A Ga atom (neighbours O at 1.78, 1.86 and 1.90 Å; H at 1.60 Å; nearest metal Zn at 3.02 Å; 1.6 Å from the defect) at an O vacancy holding one H (charge +1; as H on metal; the missing O was bonded to 2 In and 2 Ga; nearest metals Ga at 1.9 Å, In at 2.2 Å, Ga at 2.6 Å, In at 2.8 Å and In at 3.5 Å) in non-crystalline InGaZnO4 formed by cooling at 270 kelvin per picosecond was studied in HSE06 ΔSCF on r²SCAN geometries (remark: not checked against measurements; a learned potential made the glass; without the cell's charged background, about 0.2 eV higher per unit of positive charge), where its core-electron binding energy shift ΔCEBE of Ga 2p from the Ga mean in the defect-free film equals -0.44 eV.

A Ga atom (neighbours O at 1.83, 1.84 and 1.87 Å; H at 1.57 Å; nearest metal Ga at 2.87 Å; 1.57 Å from the defect) at interstitial H (charge -1; as H on metal; nearest metals Ga at 1.6 Å, Ga at 1.9 Å, Ga at 2.8 Å, Ga at 2.9 Å and Ga at 2.9 Å) in amorphous Ga2O3 was studied in r²SCAN ΔSCF (remark: not checked against measurements; a learned potential made the glass; usually not the lowest form at this charge; without the cell's charged background, about 0.2 eV higher per unit of positive charge), where its core-electron binding energy shift ΔCEBE of Ga 2p from the Ga mean in the defect-free film equals -0.11 eV.